Compound, System, Theory, Surface energy [J/m²]
breithauptite (nickel antimonide), "(10-10) slab, non-spin-polarized", r2SCAN+rVV10, 1.14